non-crystalline In-Ga oxide of metal composition In:Ga = 3:1, O atom (bonded to 4 In; 2.97 Å from the defect) at interstitial H (charge +1; as a hydroxyl; nearest metals Ga at 2.2 Å, In at 2.6 Å, In at 2.6 Å, In at 2.7 Å and In at 2.7 Å); DFT (r2SCAN) (remark: not checked against measurements; a learned potential made the glass; without the cell's charged background, about 0.2 eV higher per unit of positive charge; with the core hole its sign may differ); initial-state oxygen 1s core-electron binding energy minus its mean value in the film without defects: 0.45 eV; O 1s binding energy shift without final-state effects, relative to the same atom in the absence of the defect: 0.24 eV